ωB97M-V//ωB97X-D3(BJ) predicts that the gas-phase dissociation InMe(tBu)⁺ → In(tBu)⁺ + CH3 (remark: not checked against measurements) has a dissociation energy at 0 K of 1.95 eV. ωB97M-V//ωB97X-D3(BJ) predicts that the gas-phase dissociation SnHCl2⁻ → SnCl2 + H⁻ (remark: not checked against measurements) has a dissociation energy at 0 K of 3.53 eV. ωB97M-V//ωB97X-D3(BJ) gives the reaction SiFClBrI⁺(g) → SiFClI⁺(g) + Br(g) (remark: not checked against measurements) a dissociation energy at 0 K of 1.71 eV. ωB97M-V//ωB97X-D3(BJ) predicts that the gas-phase reaction W(CF3)Cl5⁻ → W(CF3)Cl4⁻ + Cl (remark: not checked against measurements; far from the other functionals) has a dissociation energy at 0 K of 2.60 eV. ωB97M-V//ωB97X-D3(BJ) predicts that the reaction HfCl3(O2CH)⁺(g) → HfCl2(O2CH)⁺(g) + Cl(g) (remark: not checked against measurements) has a dissociation energy at 0 K of 1.24 eV. ωB97M-V//ωB97X-D3(BJ) predicts that the Au⁻ + Cl dissociation channel of gas-phase AuCl⁻ (remark: not checked against measurements; unsure, as CCSD(T) disagrees) has a dissociation energy at 0 K of 3.11 eV. ωB97M-V//ωB97X-D3(BJ) predicts that the gas-phase dissociation B(OEt)⁺ → B + OEt⁺ (rearranged) (remark: not checked against measurements) has a dissociation energy at 0 K of 3.73 eV. ωB97M-V//ωB97X-D3(BJ) predicts that GeCl2(NH2)2⁻(g) → GeCl2(NH2)⁻(g) + NH2(g) (remark: not checked against measurements) has a dissociation energy at 0 K of 1.40 eV. ωB97M-V//ωB97X-D3(BJ) predicts that the gas-phase dissociation GaCl3(OH2)⁻ (in loosely held pieces) → GaCl2(OH2)⁻ (as loosely held pieces) + Cl (remark: not checked against measurements) has a dissociation energy at 0 K of 2.82 eV. ωB97M-V//ωB97X-D3(BJ) predicts that the gas-phase dissociation Mo(MeCp)(CO)(NO)⁺ → Mo(MeCp)(NO)⁺ + CO (remark: not checked against measurements; the double hybrid and the other functionals disagree; spin-contaminated) has a dissociation energy at 0 K of 1.28 eV. ωB97M-V//ωB97X-D3(BJ) gives the gas-phase dissociation NbF5(OH2)⁺ (rearranged) → NbF5 + H2O⁺ (remark: not checked against measurements) a dissociation energy at 0 K of 1.57 eV. ωB97M-V//ωB97X-D3(BJ) gives the gas-phase dissociation SnMe2⁻ → SnMe⁻ + CH3 (remark: not checked against measurements) a dissociation energy at 0 K of 2.25 eV. ωB97M-V//ωB97X-D3(BJ) gives the reaction RuCl2Br⁺(g) → RuCl2⁺(g) + Br(g) (remark: not checked against measurements; a ground state's spin is unsure) a dissociation energy at 0 K of 1.93 eV. ωB97M-V//ωB97X-D3(BJ) gives the gas-phase dissociation HfCl2I⁻ → HfClI + Cl⁻ (remark: not checked against measurements; spin-contaminated) a dissociation energy at 0 K of 2.86 eV. ωB97M-V//ωB97X-D3(BJ) predicts that the gas-phase dissociation Zr(SiH3)(OMe)3⁻ → Zr(OMe)3⁻ + SiH3 (remark: not checked against measurements) has a dissociation energy at 0 K of 2.54 eV. ωB97M-V//ωB97X-D3(BJ) gives Mo⁺ formation from Mo(NH2)⁺ via NH2 loss in the gas phase (remark: not checked against measurements) a dissociation energy at 0 K of 2.92 eV. ωB97M-V//ωB97X-D3(BJ) predicts that the gas-phase dissociation ZrCpH3⁻ → ZrH3⁻ + Cp (remark: not checked against measurements; a ground state's spin is unsure) has a dissociation energy at 0 K of 4.63 eV. ωB97M-V//ωB97X-D3(BJ) gives the gas-phase dissociation Si2H5Cl⁻ → SiH2ClSiH2⁻ + H (parent molecule: chlorodisilane) (remark: not checked against measurements) a dissociation energy at 0 K of 1.67 eV. ωB97M-V//ωB97X-D3(BJ) predicts that the gas-phase dissociation Ir(iPr-amd)⁺ → Ir + iPr-amd⁺ (rearranged) (iPr-amd: N,N'-diisopropylacetamidinato) (remark: not checked against measurements; includes a large, rough spin-orbit shift) has a dissociation energy at 0 K of 2.77 eV. ωB97M-V//ωB97X-D3(BJ) predicts that the gas-phase reaction V(O)H3⁻ → V(O)H2⁻ + H (remark: not checked against measurements; unsure, as CCSD(T) disagrees) has a dissociation energy at 0 K of 2.42 eV. ωB97M-V//ωB97X-D3(BJ) predicts that the gas-phase dissociation Hf(NH2)(NMe2)2⁺ → Hf(NMe2)2⁺ + NH2 (remark: not checked against measurements) has a dissociation energy at 0 K of 4.67 eV. ωB97M-V//ωB97X-D3(BJ) predicts that the gas-phase dissociation CuCp(OH)⁻ (rearranged) → Cu(OH) + Cp⁻ (remark: not checked against measurements; the double hybrid and the other functionals disagree) has a dissociation energy at 0 K of 2.55 eV. ωB97M-V//ωB97X-D3(BJ) gives the gas-phase dissociation AlMe3(NCMe)⁺ → AlMe3⁺ + MeCN (NCMe: acetonitrile) (remark: not checked against measurements) a dissociation energy at 0 K of 1.94 eV. ωB97M-V//ωB97X-D3(BJ) predicts that the gas-phase dissociation GeBr3I⁺ → GeBr3 + I⁺ (remark: not checked against measurements) has a dissociation energy at 0 K of 2.92 eV.